Calculations on NaCuCl2 in #156 with HSE06 yield a theoretical bandgap energy of 2.81 eV.
With r2SCAN, we obtain for zinc blende Sn0.5Si0.5 (remark: doubtful: it includes the strain energy of another functional's geometry) an enthalpy of mixing ΔH_mix with respect to pure Fd-3m silicon and Fd-3m tin of 162.0 meV per atom.
With rSCAN, we obtain for W substituting for Ti in Ti2MnCo in Fm-3m (1 in 16) (remark: doubtful: it includes the strain energy of another functional's geometry) a ΔE_sub of 0.69 eV.
With PBE+D3(BJ), we obtain for the (11-20) facet of GaAlNAs in #156 (9.0 Å film) (remark: doubtful: it includes the strain energy of another functional's geometry) a surface energy γ of 0.40 J/m².
With HSE06@PBE, we obtain for the (1 1 0) facet of ordered RbBr0.5I0.5 in #123 (7.1 Å film) a theoretical E_g (direct) of 5.066 eV.
With PBE, we obtain for a neutral missing fluorine atom (v_{F}) in Rb2IrF6 in #164 (27-atom cell) a total spin magnetic moment of the cell of 2 μ_B and a max. atomic spin moment m_s of 0.406 μ_B.
With EAM (force field), we obtain for the (1 1 1) facet of L12 Au3Cu (9.2 Å film) a surface energy γ of 1.26 J/m².
As measured, HgSe (F-43m) has an ionisation energy of 5.8 eV (photoelectric threshold). With PBEsol, we obtain for the (1 1 0) facet of zinc blende mercury(II) selenide in #216 (17.4 Å film) an IP of 5.22 eV.
With PET-OMat-S (machine-learned potential), we obtain for K4Ta2Sb2O11N in #38 (close pair) an E_int of the pair (< 0 for attraction) of -0.266 eV.
Calculations on the (1 0 0) facet of ordered Hf0.5Zr0.5Se2 in #119 (10.5 Å film) with PBE yield an electron affinity of 5.22 eV.
With PBEsol, we obtain for neutral zirconium on the vanadium site (Zr_{V}) in VZr in #221 (32-atom cell, Zr-rich) an E_f of 0.59 eV.
Calculations on a two-dimensional (2D) nanosheet of ordered InTe0.5Se0.5 in #160 (1 layer) with PBE+D3(BJ) yield a cleaving energy of 0.31 J/m².